Calculated properties

r²SCAN+rVV10 predicts that EtOH adsorbed on hydroxylated wurtzite ZnO(10-10), with 3.0 terminal OH, 3.0 bridging OH and 3.0 H2O per nm² (adsorbed without dissociation, 0.75/nm²) has a deformation energy of the surface of 0.43 eV, a deformation energy of the adsorbate of 0.06 eV, an interaction energy of the deformed adsorbate and surface of -1.31 eV and a nonlocal dispersion term of the adsorption energy of -0.25 eV.
r²SCAN+rVV10 predicts that MeSH adsorbed on bare Ru(0001) (adsorbed without dissociation, 0.99/nm²) (remark: at best metastable, as a reacted form is lower in r2SCAN+rVV10) has a deformation energy of the surface of 0.12 eV, a deformation energy of the adsorbate of 0.02 eV, an interaction energy of the deformed adsorbate and surface of -1.94 eV, a nonlocal dispersion term of the adsorption energy of -0.36 eV, a zero-point energy change on adsorption of 0.05 eV and a highest harmonic wavenumber of the adsorbate of 3142 cm-1.
r²SCAN+rVV10 predicts that OH on an amorphous SiO2 surface with an Si-CH3 density of 4.1 nm⁻² (adsorbed without dissociation, 0.69/nm²) (remark: one small patch, and a learned potential made the glass; at best metastable, as a reacted form is lower in r2SCAN+rVV10; a bond of the surface opens) has a deformation energy of the surface of 5.09 eV, a deformation energy of the adsorbate of 0.01 eV, an interaction energy of the deformed adsorbate and surface of -6.52 eV, a nonlocal dispersion term of the adsorption energy of -0.01 eV, a zero-point energy change on adsorption of 0.15 eV and a highest harmonic wavenumber of the adsorbate of 3809 cm-1.
r²SCAN+rVV10 predicts that N2O adsorbed on bare NiAl(110) (coverage 1.08 per nm², intact) (remark: at best metastable, as a reacted form is lower in r2SCAN+rVV10) has a deformation energy of the surface of 0.47 eV, a deformation energy of the adsorbate of 4.28 eV, an interaction energy of the deformed adsorbate and surface of -6.12 eV, a nonlocal dispersion term of the adsorption energy of -0.24 eV, a zero-point energy change on adsorption of 0.00 eV and a highest harmonic wavenumber of the adsorbate of 1214 cm-1.
r²SCAN+rVV10 predicts that MoO2Cl2 adsorbed on TiN(111), with a full layer of O in the places of the next N, and H on one O in three (coverage 1.08 per nm², intact) (remark: an idealized termination) has a deformation energy of the surface of 0.41 eV, a deformation energy of the adsorbate of 0.66 eV, an interaction energy of the deformed adsorbate and surface of -2.30 eV, a nonlocal dispersion term of the adsorption energy of -0.38 eV, a zero-point energy change on adsorption of 0.01 eV and a highest harmonic wavenumber of the adsorbate of 910 cm-1.
r²SCAN+rVV10 gives C2H6 on an otherwise clean Cu(111) surface (adsorbed without dissociation, 1.14/nm²) a deformation energy of the surface of 0.00 eV, a deformation energy of the adsorbate of 0.00 eV, an interaction energy of the deformed adsorbate and surface of -0.27 eV and a nonlocal dispersion term of the adsorption energy of -0.19 eV.
r²SCAN+rVV10 predicts that AlMe3 adsorbed on amorphous Al2O3 with 7.2 OH per nm² (adsorbed without dissociation, 0.90/nm²) (remark: one small patch, and a learned potential made the glass; the surface is metastable, as it has a lower form; at best metastable, as a reacted form is lower in r2SCAN+rVV10; a bond of the surface opens) has a deformation energy of the surface of 0.26 eV, a deformation energy of the adsorbate of 0.40 eV, an interaction energy of the deformed adsorbate and surface of -2.56 eV and a nonlocal dispersion term of the adsorption energy of -0.33 eV.
r²SCAN+rVV10 predicts that aniline adsorbed on bare bixbyite Y2O3(111) (coverage 0.52 per nm², intact) has a deformation energy of the surface of 0.10 eV, a deformation energy of the adsorbate of 0.04 eV, an interaction energy of the deformed adsorbate and surface of -1.94 eV and a nonlocal dispersion term of the adsorption energy of -0.47 eV.
r²SCAN+rVV10 gives benzene adsorbed on bare C54-TiSi2(001) (adsorbed without dissociation, 0.64/nm²) (remark: the thin slab distorts; the surface is metastable, as it has a lower form) a deformation energy of the surface of 0.04 eV, a deformation energy of the adsorbate of 0.01 eV, an interaction energy of the deformed adsorbate and surface of -0.80 eV and a nonlocal dispersion term of the adsorption energy of -0.38 eV.
r²SCAN+rVV10 gives N2 on a single free h-BN sheet (adsorbed without dissociation, 0.74/nm²) a deformation energy of the surface of 0.00 eV, a deformation energy of the adsorbate of 0.00 eV, an interaction energy of the deformed adsorbate and surface of -0.11 eV, a nonlocal dispersion term of the adsorption energy of -0.07 eV, a zero-point energy change on adsorption of 0.01 eV and a highest harmonic wavenumber of the adsorbate of 2423 cm-1.
r²SCAN+rVV10 gives Si2H6 on an otherwise clean Mo(110) surface (adsorbed without dissociation, 0.89/nm²) (remark: partly dissociated, with a bond stretched by over 18%; at best metastable, as a reacted form is lower in r2SCAN+rVV10) a deformation energy of the surface of 0.29 eV, a deformation energy of the adsorbate of 3.87 eV, an interaction energy of the deformed adsorbate and surface of -8.99 eV and a nonlocal dispersion term of the adsorption energy of -0.49 eV.
r²SCAN+rVV10 predicts that atomic H on the mono-Br Si(100) 2×1 dimer surface (surface concentration 0.85E14 cm-2) (remark: a bond of the surface opens) has a deformation energy of the surface of 2.27 eV, an interaction energy of the deformed adsorbate and surface of -3.51 eV, a nonlocal dispersion term of the adsorption energy of -0.05 eV, a zero-point energy change on adsorption of 0.22 eV and a highest harmonic wavenumber of the adsorbate of 2176 cm-1.
r²SCAN+rVV10 gives atomic hydrogen on the bare Pd(111) surface (surface concentration 0.95E14 cm-2) a deformation energy of the surface of 0.02 eV, an interaction energy of the deformed adsorbate and surface of -3.05 eV, a nonlocal dispersion term of the adsorption energy of -0.04 eV, a zero-point energy change on adsorption of 0.17 eV and a highest harmonic wavenumber of the adsorbate of 978 cm-1.
r²SCAN+rVV10 gives SiMe3(OEt) adsorbed on bare θ-TaN(0001), ending in Ta (adsorbed without dissociation, 1.12/nm²) (remark: the surface is metastable, as it has a lower form; at best metastable, as a reacted form is lower in r2SCAN+rVV10) a deformation energy of the surface of 0.21 eV, a deformation energy of the adsorbate of 1.51 eV, an interaction energy of the deformed adsorbate and surface of -2.87 eV and a nonlocal dispersion term of the adsorption energy of -0.76 eV.
r²SCAN+rVV10 gives InMe3 adsorbed on fluorinated monoclinic HfO2(-111), with 18.3 F per nm² (adsorbed without dissociation, 0.76/nm²) (remark: partly dissociated, with a bond stretched by over 18%; the surface is metastable, as it has a lower form; at best metastable, as a reacted form is lower in r2SCAN+rVV10; a bond of the surface opens) a deformation energy of the surface of 1.82 eV, a deformation energy of the adsorbate of 2.41 eV, an interaction energy of the deformed adsorbate and surface of -5.24 eV and a nonlocal dispersion term of the adsorption energy of -0.49 eV.
r²SCAN+rVV10 predicts that (2,4-dimethylpentadienyl)(ethylcyclopentadienyl)ruthenium adsorbed on bare W(110) (adsorbed without dissociation, 0.88/nm²) (remark: partly dissociated, with a bond stretched by over 18%) has a deformation energy of the surface of 0.49 eV, a deformation energy of the adsorbate of 7.12 eV, an interaction energy of the deformed adsorbate and surface of -11.52 eV and a nonlocal dispersion term of the adsorption energy of -1.51 eV.
r²SCAN+rVV10 predicts that CF4/Si0.5Ge0.5(100) with OH bonded to the dimer Si and H bonded to the dimer Ge, alternating from side to side along the row (adsorbed without dissociation, 0.82/nm²) (remark: one random arrangement of the alloy) has a deformation energy of the surface of 0.01 eV, a deformation energy of the adsorbate of 0.01 eV, an interaction energy of the deformed adsorbate and surface of -0.27 eV, a nonlocal dispersion term of the adsorption energy of -0.17 eV, a zero-point energy change on adsorption of 0.02 eV and a highest harmonic wavenumber of the adsorbate of 1250 cm-1.
r²SCAN+rVV10 predicts that SiMe2(NMe2)2 adsorbed on bare amorphous InGaZnO4 (coverage 0.86 per nm², intact) (remark: one small patch, and a learned potential made the glass) has a deformation energy of the surface of 0.80 eV, a deformation energy of the adsorbate of 0.66 eV, an interaction energy of the deformed adsorbate and surface of -3.62 eV and a nonlocal dispersion term of the adsorption energy of -0.66 eV.
r²SCAN+rVV10 gives bare Al(111) with adsorbed AlMe2Cl (adsorbed without dissociation, 0.91/nm²) a deformation energy of the surface of 0.07 eV, a deformation energy of the adsorbate of 0.78 eV, an interaction energy of the deformed adsorbate and surface of -1.75 eV and a nonlocal dispersion term of the adsorption energy of -0.32 eV.
r²SCAN+rVV10 predicts that trisilylamine adsorbed on amorphous Si3N4 with 4.3 NH2 and 4.3 NH per nm² (coverage 0.86 per nm², intact) (remark: one small patch, and a learned potential made the glass; the surface is metastable, as it has a lower form) has a deformation energy of the surface of 0.05 eV, a deformation energy of the adsorbate of 0.20 eV, an interaction energy of the deformed adsorbate and surface of -0.94 eV and a nonlocal dispersion term of the adsorption energy of -0.40 eV.
r²SCAN+rVV10 gives HNMe2 adsorbed on bare RuAl(110) (adsorbed without dissociation, 1.00/nm²) a deformation energy of the surface of 0.08 eV, a deformation energy of the adsorbate of 0.03 eV, an interaction energy of the deformed adsorbate and surface of -1.52 eV and a nonlocal dispersion term of the adsorption energy of -0.32 eV.
r²SCAN+rVV10 predicts that H2O adsorbed on GaN(10-10) carrying a single NH2 on every top-layer Ga and a single H on every top-layer N (adsorbed without dissociation, 1.01/nm²) has a deformation energy of the surface of 0.21 eV, a deformation energy of the adsorbate of 0.08 eV, an interaction energy of the deformed adsorbate and surface of -0.87 eV, a nonlocal dispersion term of the adsorption energy of -0.11 eV, a zero-point energy change on adsorption of 0.07 eV and a highest harmonic wavenumber of the adsorbate of 3846 cm-1.
r²SCAN+rVV10 gives SiH2 adsorbed on bare monoclinic ZrO2(-111) (coverage 0.75 per nm², intact) (remark: a bond of the surface opens) a deformation energy of the surface of 5.45 eV, a deformation energy of the adsorbate of 0.14 eV, an interaction energy of the deformed adsorbate and surface of -7.85 eV, a nonlocal dispersion term of the adsorption energy of -0.21 eV, a zero-point energy change on adsorption of 0.24 eV and a highest harmonic wavenumber of the adsorbate of 2245 cm-1.
r²SCAN+rVV10 predicts that AlMe2Cl adsorbed on bare α-MoO3(010) (adsorbed without dissociation, 0.77/nm²) (remark: the gap nearly closes, so it's sensitive to the cell and method; at best metastable, as a reacted form is lower in r2SCAN+rVV10) has a deformation energy of the surface of 0.14 eV, a deformation energy of the adsorbate of 0.20 eV, an interaction energy of the deformed adsorbate and surface of -1.25 eV and a nonlocal dispersion term of the adsorption energy of -0.31 eV.